| Formula | System | Functional | Remark | Energy change on moving the solute from a substitutional site in bulk Mo to the most stable segregation site [eV] |
|---|---|---|---|---|
| Bi solute at the Σ9(221)[1-10] STGB in bcc Mo | area per solute atom of 0.89 nm² | RPBE | the same calculation in r2SCAN missed its lab check | -1.92 |